{"formula": "BaAuP", "sg": "P6₃/mmc, hexagonal", "case": "Sn_P, 25% Sn substitution", "xc": "LDA", "density of states within about 0.4 eV of the Fermi level [states/eV per atom]": 0.278}
{"formula": "Ti₂Ni", "sg": "Fd-3m, cubic", "case": "Ag_Ni, 1 of 8 replaced", "xc": "r2SCAN+rVV10", "density of states within about 0.4 eV of the Fermi level [states/eV per atom]": 1.197}
{"formula": "CoTiRhSe₄", "sg": "Cm, monoclinic", "case": "(010)-oriented surface, thickness t = 3.5 Å", "xc": "PBEsol", "largest spin moment on one atom [μB]": 0.000}
{"formula": "SrFeO₆I", "sg": "P312, trigonal", "case": "(11-20)-oriented surface, thickness t = 10.4 Å", "xc": "HSE06", "remark": "not the ground state", "mean distance to the nearest neighbour [Å]": 1.879, "distance between the film's outermost nuclei [Å]": 9.425, "shortest distance between two atoms [Å]": 1.661}
{"formula": "Heusler HoCu₂In", "xc": "PBEsol+SOC", "density of states within about 0.2 eV of the Fermi level [states/eV per atom]": 1.169, "largest spin moment on one atom [μB]": 3.512, "largest orbital moment on one atom, in size [μB]": 3.730}
{"formula": "Ba2Pd6CuP", "sg": "R-3m", "case": "(11-20) surface, 13.6 Å film", "xc": "r²SCAN", "mean distance to the nearest neighbour [Å]": 2.497, "distance between the film's outermost nuclei [Å]": 12.70, "shortest distance between two atoms [Å]": 2.263}
{"formula": "K2AuCoO4", "sg": "Amm2", "case": "(010) surface, 8.8 Å film", "xc": "r²SCAN", "surface energy [J/m²]": 0.2}
{"formula": "AgAt", "sg": "F-43m", "case": "(110) surface, 11.7 Å film", "xc": "HISS", "remark": "doubtful: the cells may differ in a second way, such as a distortion that only some of them made, so their differences needn't come from the stated change", "ionization potential [eV]": 6.5}
{"formula": "Pd4Ag5", "sg": "I4/mmm", "xc": "MACE-MPA-0 (machine-learned potential)", "elastic constant C44 [GPa]": 57.16, "Poisson's ratio (Hill average)": 0.344, "longitudinal speed of sound in a polycrystal [km/s]": 3.932, "transverse speed of sound in a polycrystal [km/s]": 1.919, "elastic Debye temperature [K]": 250.9}
{"formula": "Pb₈Te", "case": "thin film exposing the (001) face, thickness ≈ 10 Å, Sr substituted for the outermost Pb", "xc": "PBEsol", "theoretical band gap [eV]": 0.0}
{"formula": "A15 Ta₃Sn", "case": "Ni_Ta, 1 of 24 replaced", "xc": "MACE-MPA-0 (machine-learned potential)", "substitution energy [eV]": 0.3}
{"formula": "Sr₆ZrO₈", "sg": "Fm-3m, cubic", "xc": "r²SCAN", "lattice constant a [Å]": 10.16, "density [g/cm³]": 4.714, "mean distance to the nearest neighbour [Å]": 2.355, "mean distance from Sr to its 6 nearest neighbours [Å]": 2.561}
{"formula": "NiSnBi", "case": "thin film exposing the (11-20) face, thickness ≈ 8 Å, indices referred to the ordered cell", "xc": "PBEsol", "lattice constant a [Å]": 7.350, "lattice constant b [Å]": 8.962, "mean distance to the nearest neighbour [Å]": 2.566, "height between the outermost atoms [Å]": 6.551}
{"formula": "Pd2Ge", "sg": "I4/mmm", "case": "neutral Pd-on-Ge antisite, 24-atom cell", "xc": "HSEsol", "density of states within about 0.4 eV of the Fermi level [states/eV per atom]": 0.273}
{"formula": "Ti₃C₂N", "sg": "Immm, orthorhombic", "case": "(010)-oriented surface, thickness t = 8.5 Å", "xc": "LDA", "density of states within about 0.2 eV of the Fermi level [states/eV per atom]": 0.230}
{"formula": "CuAg₃Cd₂Si₂Te₈", "sg": "C2, monoclinic", "xc": "PET-OMat-S (machine-learned potential)", "shear modulus (Hill average) [GPa]": 15.42, "Young's modulus (Hill average) [GPa]": 41.13, "highest zone-centre vibration of the computed cell [cm⁻¹]": 339.1, "energy of mixing from Cu2CdSiTe4 and Ag2CdSiTe4 in the I-42m structure [meV/atom]": 3.483, "Poisson's ratio (Hill average)": 0.334, "longitudinal speed of sound in a polycrystal [km/s]": 3.331}
{"formula": "Ti₂CoGa", "sg": "P4/mmm, tetragonal", "case": "(110)-oriented surface, thickness t = 7.8 Å", "xc": "v2-sregTM", "density of states within about 0.2 eV of the Fermi level [states/eV per atom]": 0.987}
{"formula": "HfLi₂Au₂Hg", "sg": "Cm, monoclinic", "xc": "BEEF-vdW", "density of states within about 0.4 eV of the Fermi level [states/eV per atom]": 0.442}
{"formula": "HfRh₂Al₅", "sg": "I4/mmm, tetragonal", "xc": "PBEsol", "volume [Å³ per atom]": 15}
{"formula": "AuSnBi", "sg": "F-43m, cubic", "xc": "vdW-DF-cx", "remark": "doubtful", "density of states within about 0.2 eV of the Fermi level [states/eV per atom]": 0.398}
{"formula": "Ba₃Sr", "sg": "Cmcm, orthorhombic", "xc": "r2SCAN+SOC", "density of states within about 0.2 eV of the Fermi level [states/eV per atom]": 1.256}
{"formula": "Ba3Ir4Ge16", "sg": "Fmmm", "case": "neutral Ge vacancy (site 1 of 4), 46-atom cell", "xc": "HSE06", "density of states within about 0.4 eV of the Fermi level [states/eV per atom]": 0.330}
{"formula": "Cr₆N₂AsP", "sg": "I-42m, tetragonal", "xc": "r²SCAN", "net moment [μB per atom]": 0.6}
{"formula": "Hf₈C₄N", "sg": "R-3m, rhombohedral", "case": "Zr_Hf (3-fold site), 1 of 16 replaced", "xc": "HSE06", "substitution energy [eV]": 0.0}